According to OFR2, MoCuAl2 (P4/mmm) (+2.4% (100) biaxial strain) has an average DOS within approximately ±0.2 eV of the Fermi level of 0.630 states/eV per atom, an average v_F of 3.485 10⁵ m/s, an E_strain of 7.458 meV per atom and an average in-plane stress (tensile positive) of 3.603 GPa.
According to DFT (r2SCAN), Ru7Rh2Ni (P3m1) (-4.5% (0001) biaxial strain) has an average DOS within approximately ±0.2 eV of the Fermi level of 0.946 states/eV per atom, an E_strain of 126.8 meV per atom and an average in-plane stress (tensile positive) of -37.63 GPa.
At the DFT (r2SCAN) level, Cr2In2C (P63/mmc) shows an average DOS within approximately ±0.2 eV of the Fermi level of 0.509 states/eV per atom, a spin polarization near E_F of 13.50 % and a highest spin moment of any atom of 1.363 μB.
At the DFT (r2SCAN) level, Sr2SnSb2 (Immm) shows an average DOS within approximately ±0.2 eV of the Fermi level of 0.332 states/eV per atom.
According to r2SCAN+rVV10, Pd3ZrSSe4 (P3m1) has an average DOS within approximately ±0.2 eV of the Fermi level of 0.577 states/eV per atom.
At the WC level, La3Cu (Imm2) shows an average DOS within approximately ±0.2 eV of the Fermi level of 1.171 states/eV per atom and an average v_F of 2.645 10⁵ m/s.
According to DFT (r2SCAN), MgCu3S2TeSe (Pm) has an average DOS within approximately ±0.2 eV of the Fermi level of 0.716 states/eV per atom.
At the WC level, UCu2As2 (P-3m1) shows an average DOS within approximately ±0.2 eV of the Fermi level of 0.828 states/eV per atom, a spin polarization near E_F of 99.42 % and a highest spin moment of any atom of 1.879 μB.